First-principles data

Calculations on the gas-phase dissociation PH2(SiMe3) → PH2 + SiMe3 with ωB97M-V//ωB97X-D3(BJ) (remark: not checked against measurements) yield a bond dissociation energy at 0 K of 3.29 eV.

Calculations on an O atom (bonded to 1 Si at 1.65 Å and 1 Al at 1.93 Å with an angle of 124°; 0.9 Å into the amorphous Al2O3 from the interface at the Si face (0001) of 4H-SiC) in a stack of Al₂O₃/4H-SiC(0001) interface with hybrid DFT (HSE06) (remark: one small model of the interface) yield an intrinsic-atomic-orbital (IAO) charge of O (ground state) of -0.87 e.

Calculations on the O atom (of those within 4 Å) whose 1s level changes most at an O vacancy holding one H (charge -1; with two electrons trapped on metals) in amorphous InGaO_x (In/Ga = 1/2) with DFT (r2SCAN) (remark: such values missed their lab check; a learned potential made the glass; some sites may ionize in a larger cell; most sites are probably less stable than at charge +1) yield a size of the quadrupole coupling C_Q of ¹⁷O (mean over 5 sites) of 4.66 MHz, a size of the quadrupole coupling C_Q of ¹⁷O (lowest of 5 sites) of 2.73 MHz, a size of the quadrupole coupling C_Q of ¹⁷O (highest of 5 sites) of 6.25 MHz and a scatter (1σ) of the size of the quadrupole coupling C_Q of ¹⁷O (over 5 sites) of 1.38 MHz.

With DFT (r2SCAN), we obtain for a V_O+2H complex in a-InGaZnO₄ (site average) (remark: a learned potential made the glass; not checked against measurements; the RPA puts such levels lower in energy; some of its traps are shallow in r2SCAN, and may ionise in a larger cell) a transition level below conduction band (+2/0) of -0.75 eV and a transition level below conduction band (+2/0, after any downhill hop at each charge) of -0.67 eV.